First-principles data

| compound | case | theory | workfunction [eV] |
|---|---|---|---|
| Ta2Mo3S10 | point defect S_{Mo}× (site 3 of 3) in a sheet, 30-atom supercell | optB88-vdW | 5.95 |